First-principles data

When TiMoW2Ge8 (Pm) is calculated with PBE+rVV10L (remark: doubtful: it includes the strain energy of another functional's geometry), the E_mix (ref. TiMo3Ge8 and TiW3Ge8, both Pm) is -0.683 meV/atom.
We ran PBE on a Sn_Ta center in Ta2Si (I4/mcm, No. 140) (1 of 16 replaced) and found that its substitution energy is 2.49 eV.
We ran PBE on a neutral V vacancy in VSi2 (P3112) (27-atom cell, Si-rich) and found that its formation energy is 1.72 eV.
We ran r2SCAN on ordered Ge0.75Si0.25O2 (Pmmm, No. 47) and found that its unit-cell parameter a is 2.827 angstrom, its lattice constant b is 6.147 angstrom and its length of lattice vector c is 6.183 angstrom.
We ran PBE on a Va_Pd^{×} center (site 2 of 3) in tetragonal PdS (32-atom supercell, Pd-rich conditions) and found that its formation energy is 2.23 eV.
When the InCu3O2(0001) surface (R-3m, No. 166) (thickness t = 9.8 Å) is calculated with PBE+U, the conduction band minimum below the vacuum level is 3.99 eV.
We ran LDA on the (10-10) surface of WMo2 (P-3m1) (11.5 Å film) and found that its vacuum work function is 4.38 eV.
When ordered Ge0.5Si0.5O2 (P21, No. 4) is calculated with PBE+D3(BJ), the mean atomic volume is 14.2 Å^3/atom.